Computed values

## Ge2As2Te5 (space group P-3m1)
r²SCAN+D4 results
shear modulus: 27 GPa
Young's modulus: 66 GPa

## Hf6CN2 (space group P-31m)
DFT-r2SCAN results
shear modulus: 75 GPa
Young's modulus: 197 GPa